{"formula": "bare TiN(100) surface", "case": "C atom (bonded to 3 H and C) of intact adsorbed EtI, coverage 0.86 per nm²", "xc": "PBEsol ΔSCF on r²SCAN+rVV10 geometries", "remark": "its lab check passed, but had no case like this", "core-level C 1s binding energy (from the Fermi level, calibrated to one measured line) [eV]": 286.11}
{"formula": "pristine NiSi(010) in the Pnma setting with b as the smallest lattice parameter", "case": "C atom (bonded to O and Co, and to Si of the surface) of intact adsorbed CoCp(CO)2, coverage 0.89 per nm²", "xc": "RPBE ΔSCF on r²SCAN+rVV10 geometries", "remark": "its lab check passed, but had no case like this; the thin slab distorts; the surface is metastable, as it has a lower form; partly dissociated, with a bond stretched by over 18%; a bond of the surface opens", "core-level C 1s binding energy (from the Fermi level, calibrated to one measured line) [eV]": 285.39}
{"formula": "silylated SiO2 (α-cristobalite, (101) face) with 2.4 –OSi(CH₃)₃ and 2.4 residual OH per nm²", "case": "C atom (in C2H4O; bonded to H, O and C, and to C of the surface) of reacted MeCHO (turned into C3H7O (with CH3 from the slab, on Si)), coverage 0.61 per nm²", "xc": "PBEsol ΔSCF on r²SCAN+rVV10 geometries", "remark": "its lab check passed, but had no case like this; one of several forms of this termination; other products may be lower", "core-level C 1s binding energy (from the vacuum level of the adsorbate-free surface, calibrated to one measured line) [eV]": 291.63}
{"formula": "clean α-Al2O3(0001)", "case": "C atom (in CH3; bonded to 3 H, and to Al of the surface; one of 2 alike) of reacted AlMe3 (split into CH3Al (on O) and 2 × CH3 (on Al)), coverage 0.73 per nm²", "xc": "HSE06 ΔSCF on r²SCAN+rVV10 geometries", "remark": "its lab check passed, but had no case like this; other products may be lower", "core-level C 1s binding energy (from the vacuum level of the adsorbate-free surface, calibrated to one measured line) [eV]": 287.65}
{"formula": "gaseous bis(N,N'-diisopropylacetamidinato)magnesium (Mg(iPr-amd)2)", "case": "C atom (bonded to 3 H and C; C-C 1.51 Å; one of 2 alike), isolated molecule", "xc": "RPBE ΔSCF on r²SCAN+rVV10 geometries", "remark": "its lab check passed, but lacked some of these elements", "core-level C 1s binding energy (from the vacuum level, calibrated to one measured line) [eV]": 290.35, "core-level C 1s binding-energy shift (relative to C bonded to 4 H in gaseous CH4) [eV]": -0.49}
{"formula": "bare Ge(100), with buckled dimers (p(2×2))", "case": "C atom (bonded to 3 H and C) of intact adsorbed EtOH, coverage 0.78 per nm²", "xc": "HSE06 ΔSCF on r²SCAN+rVV10 geometries", "core-level C 1s binding energy (from the vacuum level of the adsorbate-free surface, calibrated to one measured line) [eV]": 290.46}
{"formula": "Ir(111), with a quarter layer of O in fcc hollows (2×2)", "case": "C atom (bonded to H and 2 C, and to Ir of the surface; one of 4 alike) of intact adsorbed aniline, coverage 0.98 per nm²", "xc": "PBEsol ΔSCF on r²SCAN+rVV10 geometries", "remark": "its lab check passed, but had no case like this; a bond of the surface opens", "core-level C 1s binding energy (from the Fermi level, calibrated to one measured line) [eV]": 284.47}
{"formula": "bare Ru(0001) surface", "case": "C atom (bonded to 3 H and C; one of 2 alike) of intact adsorbed iPrOH, coverage 0.99 per nm²", "xc": "r²SCAN ΔSCF on r²SCAN+rVV10 geometries", "core-level C 1s binding energy (from the Fermi level, calibrated to one measured line) [eV]": 284.65}
{"formula": "gaseous methoxo(methyl)bis(methylcyclopentadienyl)hafnium (Hf(MeCp)2Me(OMe))", "case": "C atom (bonded to 3 H and O), isolated molecule", "xc": "r²SCAN ΔSCF on r²SCAN+rVV10 geometries", "remark": "its lab check passed, but lacked some of these elements", "core-level C 1s binding energy (from the vacuum level, calibrated to one measured line) [eV]": 291.73, "core-level C 1s binding-energy shift (relative to C bonded to 4 H in gaseous CH4) [eV]": 0.89, "initial-state part of the C 1s shift (relative to C bonded to 4 H in gaseous CH4) [eV]": 1.65, "final-state (screening) part of the C 1s shift (relative to C bonded to 4 H in gaseous CH4) [eV]": -0.76}
{"formula": "gaseous bis(tert-butyl)tellurium (Te(tBu)2)", "case": "C atom (bonded to 3 C and Te; one of 2 alike), isolated molecule", "xc": "HSE06 ΔSCF on r²SCAN+rVV10 geometries", "remark": "its lab check passed, but lacked some of these elements", "core-level C 1s binding energy (from the vacuum level, calibrated to one measured line) [eV]": 290.59, "core-level C 1s binding-energy shift (relative to C bonded to 4 H in gaseous CH4) [eV]": -0.25}
{"formula": "amorphous Si3N4 with NH2 and NH surface densities of 4.3 and 4.3 nm⁻², respectively", "case": "C atom (in C9H10O2Ru; bonded to 3 H and C) of reacted RuCpEt(CO)2 (inserted into a surface Si-N bond), coverage 0.86 per nm²", "xc": "r²SCAN ΔSCF on r²SCAN+rVV10 geometries", "remark": "its lab check passed, but had no case like this; one small patch, and a learned potential made the glass; the surface is metastable, as it has a lower form; other products may be lower", "core-level C 1s binding energy (from the vacuum level of the adsorbate-free surface, calibrated to one measured line) [eV]": 288.29}
{"formula": "bare W(110) surface", "case": "C atom (bonded to 3 H and Si; one of 5 alike) of intact adsorbed SiMe3(NHSiMe3), coverage 0.88 per nm²", "xc": "RPBE ΔSCF on r²SCAN+rVV10 geometries", "remark": "its lab check passed, but had no case like this; at best metastable, as a reacted form is lower; the hole is probably overscreened in this small cell; a charge-transfer final state, so the main line may lie higher", "core-level C 1s binding energy (from the Fermi level, calibrated to one measured line) [eV]": 285.03}
{"formula": "bare Mo(110)", "case": "C atom (in CH3; bonded to 3 H, and to 3 Mo of the surface; one of 2 alike) of reacted InMe3 (split into CH3In (on Mo) and 2 × CH3 (on Mo)), coverage 0.89 per nm²", "xc": "r²SCAN ΔSCF on r²SCAN+rVV10 geometries", "remark": "its lab check passed, but had no case like this; other products may be lower", "core-level C 1s binding energy (from the Fermi level, calibrated to one measured line) [eV]": 284.20}
{"formula": "a-HfO2 (6.7 F/nm²)", "case": "C atom (in C2H3O2; bonded to 3 H and C) of reacted acetic acid (split into C2H3O2 (on Hf) and H (on O)), coverage 0.84 per nm²", "xc": "HSE06 ΔSCF on r²SCAN+rVV10 geometries", "remark": "its lab check passed, but had no case like this; one small patch, and a learned potential made the glass; the surface is metastable, as it has a lower form; other products may be lower", "core-level C 1s binding energy (from the vacuum level of the adsorbate-free surface, calibrated to one measured line) [eV]": 291.16}
{"formula": "bare amorphous InGaZnO4", "case": "C atom (bonded to 3 H and C) of intact adsorbed Pt(MeCp)Me3, coverage 0.86 per nm²", "xc": "HSE06 ΔSCF on r²SCAN+rVV10 geometries", "remark": "its lab check passed, but had no case like this; one small patch, and a learned potential made the glass", "core-level C 1s binding energy (from the vacuum level of the adsorbate-free surface, calibrated to one measured line) [eV]": 291.21}
{"formula": "bare RuAl(110) surface", "case": "C atom (in CH3; bonded to 3 H, and to 2 Ru and Al of the surface) of reacted ZnMe2 (split into CH3Zn (on Ru) and CH3 (on Al and Ru)), coverage 1.00 per nm²", "xc": "RPBE ΔSCF on r²SCAN+rVV10 geometries", "remark": "its lab check passed, but had no case like this; other products may be lower", "core-level C 1s binding energy (from the Fermi level, calibrated to one measured line) [eV]": 284.10}
{"formula": "bare Cu(111) surface", "case": "C atom (in C3H7Cl2Si; bonded to 3 H and C) of reacted Si(nPr)Cl3 (split into C3H7Cl2Si (on Cu) and Cl (on Cu)), coverage 1.14 per nm²", "xc": "r²SCAN ΔSCF on r²SCAN+rVV10 geometries", "remark": "its lab check passed, but had no case like this; other products may be lower; the hole is probably overscreened in this small cell; a charge-transfer final state, so the main line may lie higher", "core-level C 1s binding energy (from the Fermi level, calibrated to one measured line) [eV]": 284.48}
{"formula": "OH/H-terminated Si(100)-(2×1) (one of each per dimer, all OH on the same side of the dimer row)", "case": "C atom (in a molecule with no bond to the surface; bonded to 2 C and N) of intact adsorbed aniline, coverage 0.85 per nm²", "xc": "PBEsol ΔSCF on r²SCAN+rVV10 geometries", "core-level C 1s binding energy (from the vacuum level of the adsorbate-free surface, calibrated to one measured line) [eV]": 290.50}
{"formula": "gaseous hexafluoroacetylacetone (enol) (Hhfac)", "case": "C atom (bonded to H and 2 C), isolated molecule", "xc": "HSE06 ΔSCF on r²SCAN+rVV10 geometries", "core-level C 1s binding energy (from the vacuum level, calibrated to one measured line) [eV]": 291.83, "core-level C 1s binding-energy shift (relative to C bonded to 4 H in gaseous CH4) [eV]": 0.99}
{"formula": "bare Rh(111) surface", "case": "C atom (bonded to 3 H and N; one of 2 alike) of intact adsorbed SiMe3(NMe2), coverage 1.01 per nm²", "xc": "r²SCAN ΔSCF on r²SCAN+rVV10 geometries", "remark": "its lab check passed, but had no case like this", "core-level C 1s binding energy (from the Fermi level, calibrated to one measured line) [eV]": 285.41}
{"formula": "gaseous trimethylarsine (AsMe3)", "case": "C atom (bonded to 3 H and As; one of 3 alike), isolated molecule", "xc": "r²SCAN ΔSCF on r²SCAN+rVV10 geometries", "remark": "its lab check passed, but lacked some of these elements", "core-level C 1s binding energy (from the vacuum level, calibrated to one measured line) [eV]": 290.08, "core-level C 1s binding-energy shift (relative to C bonded to 4 H in gaseous CH4) [eV]": -0.76, "initial-state part of the C 1s shift (relative to C bonded to 4 H in gaseous CH4) [eV]": 0.39, "final-state (screening) part of the C 1s shift (relative to C bonded to 4 H in gaseous CH4) [eV]": -1.15}